Calculated properties

At the PBEsol level, ordered Al0.25Ga0.75P in R3m shows an E_f of -0.4 eV/atom.

At the PET-MAD-S 1.6 (machine-learned potential) level, ordered Ba0.5Sr0.5Pb3 in Fm-3m shows an E_f of -0.4 eV/atom.

At the PBE level, ordered Ta0.75Nb0.25Co2 in R3m shows an E_f of -0.2 eV/atom.

At the PBEsol level, Al5InP6 in P3m1 shows an E_f of -0.5 eV/atom.

At the LDA level, ordered GeTe0.5Se0.5 in Pmc21 (remark: doubtful: it includes the strain energy of another functional's geometry) shows an E_f of -0.1 eV/atom.

At the PBEsol level, ordered Al0.5In0.5CuO2 in P-3m1 shows an E_f of -1.6 eV/atom.

According to PBEsol, GaTi3N4 in Pm-3m (remark: doubtful: it includes the strain energy of another functional's geometry) has an E_f of -1.6 eV/atom.

At the MACE-MPA-0 (machine-learned potential) level, ordered Mg0.25Cd0.25Zn0.5O in Imm2 (remark: doubtful: it relaxed to a cell whose proportions differ from the given one's by over 8%) shows an E_f of -1.7 eV/atom.

At the PBE+D3 level, AlGaNSb in Pmm2 shows an E_f of -0.2 eV/atom.

According to PBE, W3Pt in P2/m has an E_f of 0.1 eV/atom.

At the PBEsol level, HgPb2Se3 in Immm (remark: doubtful: it includes the strain energy of another functional's geometry) shows an E_f of -0.3 eV/atom.

At the PBEsol level, GaMo4CP2 in P-3m1 (remark: doubtful: it includes the strain energy of another functional's geometry) shows an E_f of -0.3 eV/atom.

At the r2SCAN+D3(BJ) level, lithium metaarsenate in R3m shows an E_f of -1.3 eV/atom.

According to SevenNet-0 (machine-learned potential), ordered Nb0.5Ta1.5CrC3 in P3 has an E_f of 0.0 eV/atom.

According to SevenNet-l3i5 (machine-learned potential), VW4N5 in I4/m has an E_f of -0.2 eV/atom.

At the PBEsol level, ordered BaZr0.5Ti0.5O3 in P4/mmm shows an E_f of -3.3 eV/atom.

At the MS2 level, AlSc2BN4 in Pm (remark: doubtful: it includes the strain energy of another functional's geometry) shows an E_f of -1.3 eV/atom.

According to r2SCAN, NbTi2HfSi8 in Pm has an E_f of -0.5 eV/atom.

According to r2SCAN, Pb2NbTiO6 in R3m has an E_f of -2.4 eV/atom.

At the PET-MAD-S 1.6+D3(BJ) (machine-learned potential) level, Zn2NCl in P3m1 shows an E_f of -0.5 eV/atom.

At the r2SCAN level, Sr2ZrSnO6 in Fm-3m shows an E_f of -3.1 eV/atom.

According to SevenNet-0 (machine-learned potential), Ba2PbSnO6 in P4/mmm has an E_f of -2.0 eV/atom.

At the SevenNet-l3i5+D3(BJ) (machine-learned potential) level, MgHgBr4 in P-4m2 shows an E_f of -1.1 eV/atom.

At the vdW-DF-C09 level, ordered Zr0.5Ti0.5Br1.5Cl1.5 in P31m shows an E_f of -2.0 eV/atom.